Calculated properties

DFT-r2SCAN predicts that Mg3IrPt2In3 [P-62m] has a reflectance at 450 nm of 52 %, a reflectance at 550 nm of 60 %, a reflectance at 633 nm of 69 % and a reflectance at 650 nm of 70 %.
DFT-r2SCAN predicts that Rh2Te [Pnma] has a reflectance at 450 nm of 49 %, a reflectance at 550 nm of 53 %, a reflectance at 633 nm of 50 % and a reflectance at 650 nm of 50 %.
DFT-r2SCAN predicts that BaRuZn3 [Imma] has a reflectance at 450 nm of 34 %, a reflectance at 550 nm of 40 %, a reflectance at 633 nm of 52 % and a reflectance at 650 nm of 52 %.
DFT-r2SCAN gives Mn3Sn [Fm-3m] a reflectance at 450 nm of 42 %, a reflectance at 550 nm of 44 %, a reflectance at 633 nm of 43 % and a reflectance at 650 nm of 45 %.
DFT-r2SCAN gives RhGa2 [Cmcm] a reflectance at 450 nm of 50 %, a reflectance at 550 nm of 47 %, a reflectance at 633 nm of 45 % and a reflectance at 650 nm of 46 %.
DFT-r2SCAN predicts that Y4Ru3Pd [P4/mmm] has a reflectance at 450 nm of 40 %, a reflectance at 550 nm of 48 %, a reflectance at 633 nm of 53 % and a reflectance at 650 nm of 54 %.
DFT-r2SCAN predicts that SrLa2Ni2 [P4/mbm] has a reflectance at 450 nm of 54 %, a reflectance at 550 nm of 57 %, a reflectance at 633 nm of 57 % and a reflectance at 650 nm of 58 %.
DFT-r2SCAN gives ZrZn2Ga3 [Cmmm] a reflectance at 450 nm of 63 %, a reflectance at 550 nm of 64 %, a reflectance at 633 nm of 60 % and a reflectance at 650 nm of 60 %.
DFT-r2SCAN gives ScRhIrZn [Pmmm] a reflectance at 450 nm of 51 %, a reflectance at 550 nm of 51 %, a reflectance at 633 nm of 49 % and a reflectance at 650 nm of 49 %.
DFT-r2SCAN gives ScZn2In [Amm2] a reflectance at 450 nm of 54 %, a reflectance at 550 nm of 58 %, a reflectance at 633 nm of 60 % and a reflectance at 650 nm of 60 %.
DFT-r2SCAN predicts that Y6Rh5Ga [Immm] has a reflectance at 450 nm of 37 %, a reflectance at 550 nm of 38 %, a reflectance at 633 nm of 55 % and a reflectance at 650 nm of 57 %.
DFT-r2SCAN predicts that Ti2AlN [R3m] has a reflectance at 450 nm of 49 %, a reflectance at 550 nm of 47 %, a reflectance at 633 nm of 48 % and a reflectance at 650 nm of 49 %.
DFT-r2SCAN predicts that Ce4O4S3 [Pbam] has a reflectance at 450 nm of 29 %, a reflectance at 550 nm of 29 %, a reflectance at 633 nm of 28 % and a reflectance at 650 nm of 27 %.
DFT-r2SCAN predicts that Ca2Pd4AgAs3 [P-4m2] has a reflectance at 450 nm of 39 %, a reflectance at 550 nm of 49 %, a reflectance at 633 nm of 56 % and a reflectance at 650 nm of 56 %.
DFT-r2SCAN gives CrMnFeSb [F-43m] a reflectance at 450 nm of 50 %, a reflectance at 550 nm of 42 %, a reflectance at 633 nm of 48 % and a reflectance at 650 nm of 48 %.
r2SCAN+rVV10 gives Ra2NiSb2 [C2/m] a reflectance at 450 nm of 31 %, a reflectance at 550 nm of 34 %, a reflectance at 633 nm of 39 % and a reflectance at 650 nm of 40 %.
DFT-r2SCAN gives Sc4Ni2Ru [R-3m] a reflectance at 450 nm of 44 %, a reflectance at 550 nm of 42 %, a reflectance at 633 nm of 41 % and a reflectance at 650 nm of 45 %.
r2SCAN+rVV10 gives Ba2Pt4SnBi3 [P-4m2] a reflectance at 450 nm of 40 %, a reflectance at 550 nm of 50 %, a reflectance at 633 nm of 57 % and a reflectance at 650 nm of 57 %.
DFT-r2SCAN predicts that V3SiC2 [P63/mmc] has a reflectance at 450 nm of 44 %, a reflectance at 550 nm of 39 %, a reflectance at 633 nm of 46 % and a reflectance at 650 nm of 46 %.
DFT-r2SCAN predicts that SrPt8P2 [C2/m] has a reflectance at 450 nm of 52 %, a reflectance at 550 nm of 55 %, a reflectance at 633 nm of 59 % and a reflectance at 650 nm of 59 %.
DFT-r2SCAN gives LaMg9Rh2 [I41/amd] a reflectance at 450 nm of 61 %, a reflectance at 550 nm of 63 %, a reflectance at 633 nm of 64 % and a reflectance at 650 nm of 64 %.
DFT-r2SCAN predicts that Ca3ScAg4 [P4/mmm] has a reflectance at 450 nm of 47 %, a reflectance at 550 nm of 60 %, a reflectance at 633 nm of 66 % and a reflectance at 650 nm of 65 %.
DFT-r2SCAN gives Ag4AuZn2 [Pbam] a reflectance at 450 nm of 71 %, a reflectance at 550 nm of 78 %, a reflectance at 633 nm of 82 % and a reflectance at 650 nm of 82 %.
DFT-r2SCAN predicts that Zr4CuAl2 [I4mm] has a reflectance at 450 nm of 50 %, a reflectance at 550 nm of 54 %, a reflectance at 633 nm of 56 % and a reflectance at 650 nm of 58 %.